Calculated properties

## Mn3Al2Sn (Cmmm)
r²SCAN results
remark: doubtful
ΔE_f: -0.1 eV per atom

## LaAu3As2 (C2/m)
r²SCAN results
remark: doubtful: it includes the strain energy of another functional's geometry
ΔE_f: -0.6 eV per atom

## hafnium manganese oxide HfMnO4 (P2_1/c)
r²SCAN results
ΔE_f: -2.9 eV per atom

## intermetallic Ti4MnMoNi2 (P4/mmm)
PBEsol results
ΔE_f: -0.3 eV per atom

## C8HfSi4TaW2 (Cm)
PBEsol results
ΔE_f: 0.1 eV per atom

## ordered Sn0.5Si2.5N4 (Pm)
r²SCAN results
ΔE_f: -1.0 eV per atom

## As2AuGa3Se2 (P-4m2)
rev-vdW-DF2 results
ΔE_f: -0.3 eV per atom

## tantalum aluminum nitride TaAlN (P4/nmm)
PET-OMat-S (machine-learned potential) results
ΔE_f: -0.6 eV per atom

## titanium iron arsenide TiFeAs (P-62m)
RPA@r2SCAN results
remark: doubtful: it includes the strain energy of another functional's geometry
ΔE_f: -0.7 eV per atom

## ordered ScSe0.2S0.8 (R-3m)
PBEsol results
ΔE_f: -2.0 eV per atom

## intermetallic Au3CuInBi (P3m1)
r²SCAN results
remark: doubtful: it includes the strain energy of another functional's geometry
ΔE_f: 0.0 eV per atom

## neptunium palladium silicide NpPd2Si2 (I4/mmm)
rMS-RPBEl results
remark: not the ground state
ΔE_f: -0.5 eV per atom

## CuK2LiO4Pb (Cm)
MACE-MPA-0 (machine-learned potential) results
ΔE_f: -1.2 eV per atom

## C2SiW (P6_3mc)
PBEsol results
ΔE_f: 0.3 eV per atom

## intermetallic Ti6Co5Cu (Immm)
MACE-MPA-0 (machine-learned potential) results
ΔE_f: -0.3 eV per atom

## hafnium vanadium nitride HfV2N2 (Immm)
HSE06 results
ΔE_f: -1.2 eV per atom

## lutetium thallium selenide LuTlSe2 (R-3m)
PET-OMat-S (machine-learned potential) results
ΔE_f: -1.4 eV per atom

## ruthenium nickel silicide RuNi2Si4 (R-3m)
PBEsol results
ΔE_f: -0.4 eV per atom

## Y2Sc2BiS3 (Cmmm)
BEEF-vdW results
ΔE_f: -1.6 eV per atom

## SeSnTe (I2_12_12_1)
RPA@r2SCAN results
ΔE_f: -0.2 eV per atom

## Ag2AsK2PRb2 (P1), ordered P1 structure with 50% unlike-atom pairs
PBEsol results
ΔE_f: -0.3 eV per atom

## calcium ruthenium tantalum oxide Ca2RuTaO6 (C2/m)
PBEsol results
ΔE_f: -2.6 eV per atom

## Al4As3GaP2 (R3m)
PBEsol results
ΔE_f: -0.5 eV per atom

## 6H-SiC (P63mc), started as P63mc
WC results
ΔE_f: -0.3 eV per atom
experiment: formation enthalpy -65.2 kJ/mol (6H, 298 K)